* ordered Mg<sub>0.5</sub>Zn<sub>2.5</sub>Hf<sub>2</sub>(1 1 0) surface in P4/mmm, no. 123, 6.9 Å film: PBEsol density of electronic states g(E) within roughly 0.2 eV on either side of the Fermi level 0.858 states/eV per atom
* Zn<sub>3</sub>Cd<sub>3</sub>S<sub>2</sub>Se<sub>4</sub> in Pm, no. 6, Te dopant on a S site (next to 2 Cd and 2 Zn), 1 in 4: r2SCAN+rVV10 substitution energy 1.18 eV
* PbMgSe<sub>2</sub> in R3m, no. 160: LDA harmonic mean of the directional hole effective masses 0.376 m₀
* Rh2Ga2Ge in P-3m1: HSE06 (remark: doubtful: it includes the strain energy of another functional's geometry) ΔH<sub>f</sub> -0.66 eV atom⁻¹